Computed values

| compound | space group | theory | result |
|---|---|---|---|
| Al1 N2 Ti7 | No. 225 | MACE-MPA-0 (machine-learned potential) | shear modulus (Hill average) 81.21 GPa; Young's modulus (Hill average) 206.5 GPa; elastic constant C11 238.6 GPa; elastic constant C12 106.7 GPa; elastic constant C44 93.34 GPa; Poisson's ratio (Hill average) 0.272 |
| Hf1 Ru5 Si4 | No. 123 | MACE-MPA-0 (machine-learned potential) | shear modulus (Hill average) 95.81 GPa; Young's modulus (Hill average) 254.7 GPa; elastic constant C11 488.9 GPa; elastic constant C12 141.6 GPa; elastic constant C13 164.1 GPa; elastic constant C33 342.9 GPa |
| Au1 Fe4 Nb5 | No. 123 | MACE-MPA-0 (machine-learned potential) | shear modulus (Hill average) 34.24 GPa; Young's modulus (Hill average) 96.44 GPa; elastic constant C11 203.0 GPa; elastic constant C12 154.3 GPa; elastic constant C13 152.5 GPa; elastic constant C33 264.7 GPa |
| Ir1 Nb1 O6 Pb2 | No. 225 | GGA-PBEsol | shear modulus (Hill average) 38.97 GPa; Young's modulus (Hill average) 109.9 GPa; elastic constant C11 351.3 GPa; elastic constant C12 130.1 GPa; elastic constant C44 15.89 GPa |